First-principles data

Co7Ni8Ga [Pmm2] by phonons alone in PBEsol, with the spins held in order, at 300 K -> phonon-limited electron MFP at 300 K 46.2 nm, ρ_ph(300 K) 5.26 uOhm cm
Mg₂TiO₃ [P6₃/mmc, no. 194] by r²SCAN -> calculated min. direct gap 1.59 eV
V₂O₅ [P4/n, no. 85], (102) facet by r²SCAN -> surface energy γ 0.22 J m⁻²
SrCa₂MgTe₄ [R3̄m, no. 166] by r²SCAN -> K_0 41 GPa
Sc₇ZrO₄ [P1, no. 1] by r²SCAN -> minimum over directions of the r2SCAN phonon-limited resistivity ρ at 300 K 52.67 uOhm cm, ratio of the largest to the smallest principal resistivity calculated with r2SCAN 2.23, phonon contribution to the resistivity at 77 K (Ziman formula, r2SCAN meta-GGA) 7.49 uOhm cm, phonon-limited (1/ρ)(dρ/dT) at T = 300 K from r2SCAN 0.405 % per K, electron transport lifetime τ_tr at 300 K (Drude model, r2SCAN) 13.4 fs, Drude plasma frequency calculated with r2SCAN 2.16 eV
NF₃ [P6₃, no. 173] by r2SCAN+rVV10 -> modulus of elasticity in shear 3.6 GPa, Young's modulus (Y) 9.2 GPa
Na₂SnS₃ [C2/m, no. 12] by r2SCAN+rVV10 -> net magnetization 0.00 μB/atom
Sr₆Ni₅O₁₅ [R32, no. 155], temperature: 300 by HSE06 -> fraction of the scattering of heat-carrying phonons arising from four-phonon (4ph) processes in an HSE06 Boltzmann transport calculation at 300 K 11.7 %, phonon mean-free-path at a normalised accumulated thermal conductivity of 0.5 at 300 K (Peierls–Boltzmann equation, HSE06) 15.2 nm